Simulation summary

transition-state theory on optB88-vdW//r²SCAN+rVV10 (no better than guessing on published processes) run on bare Cu(111) versus amorphous Si3N4 with 4.3 NH2 and 4.3 NH per nm², initial uptake of tris(acetylacetonato)rhodium with no inhibitor, p_precursor = 10 Pa (remark: r2SCAN+rVV10 missed its lab check on sticking probabilities; first steps on ideal surfaces, not a film's selectivity; one patch of a glass that a learned potential made; the slab has a lower form; this approach missed its lab check on selectivity; uptake on Cu(111) may be too high; uptake on Si3N4 may be too low) finished: log10 of the uptake rate on Cu(111) over that on Si3N4 (150 °C) = 3.6, log10 of the uptake rate on Cu(111) over that on Si3N4 (250 °C) = 2.7, log10 of the uptake rate on Cu(111) over that on Si3N4 (350 °C) = 2.3